Computed values

Q: What does r²SCAN give for tetragonal Cd4OS3 (space group I-42m)?
A: The net magnetic moment is 0.00 μB/atom.

Q: What does r2SCAN+rVV10 give for tetragonal Ta2Cu (space group I4/mcm)?
A: The net magnetic moment is 0.00 μB/atom.

Task: estimate the r2SCAN+rVV10 result for alpha-NaFeO2-type SrHfN2.
Answer: net magnetic moment 0.00 μB/atom

Q: What does r²SCAN give for rhombohedral TiTaC2 (space group R-3m)?
A: The net magnetic moment is 0.00 μB/atom.